{"formula": "ordered PbS0.5Se0.5", "sg": "R-3m", "xc": "PET-OMat-S (machine-learned potential)", "volume per atom [Å³/atom]": 28.5}
{"formula": "CO2", "sg": "P6_222", "xc": "DFT (PBEsol)", "remark": "doubtful: it includes the strain energy of another functional's geometry", "ΔE relative to P41212 [meV atom⁻¹]": 239.4}